reduced-density amorphous InGaZnO4 (ρ = 5.53 g cm⁻³), O atom (bonded to 3 In and 1 Zn; 2.59 Å from the defect) at an O vacancy holding two H (charge +2; as one H on metal and a hydroxyl; the missing O was bonded to 4 In; nearest metals In at 2.3 Å, In at 2.3 Å, In at 2.3 Å, In at 2.6 Å and Ga at 3.6 Å) / r2SCAN (remark: such values missed their lab check; a learned potential made the glass) / ¹⁷O quadrupole coupling constant (C_Q): -2.24 MHz / EFG tensor asymmetry: 0.59